Simulation summary

DFT-r2SCAN gives CrRuP in Pnma a net magnetic moment μ of 0.0 Bohr magnetons per atom.